Task: estimate the r2SCAN+rVV10 result for the band of the bend of SiH bonded to three Si (2 modes per cell) at the reacting site after the step Si2H6(g) → Si2H5* + H* (at two neighbouring top atoms (bare Si and bare Si)) on Si(111) covered with hydrogen except at the reacting site (cell area 1.2 nm²) (remark: not checked against measurements; the product may have lower forms).
Answer: surface-normal component of the infrared intensity per cell 0.3 km/mol

Task: estimate the PBEsol result for the band of the bend of OH bonded to Si (mixed with the Si-O stretch of OH bonded to Si; 2 modes per cell) at the reacting site after the step O-HfI3* + H2O → O-HfI2(OH)* + HI (earlier: HfI4 binds at O-H and loses I as HI) on α-cristobalite SiO2(101) slab bearing 4.9 single silanols (≡Si-OH) per square nanometer of surface (cell area 1.6 nm²) (remark: not checked against measurements; the product may have lower forms; rough, from few k-points).
Answer: infrared band strength per cell, summed over the two in-plane axes 400 km/mol

Task: estimate the PBEsol result for the band of the C-H stretch of CH2 bonded to C and N (mixed with the C-H stretch of CH3 bonded to N; the lower in wavenumber of 2 such; 4 modes per cell) at the reacting site after the step N-H* + Hf(NEtMe)4 → N-Hf(NEtMe)3* + HNEtMe on β-Si3N4(0001) with 6.0 NH2/nm² and 6.0 NH/nm² (cell area 1.5 nm²) (remark: not checked against measurements; the product may have lower forms).
Answer: surface-normal component of the infrared intensity per cell 22 km/mol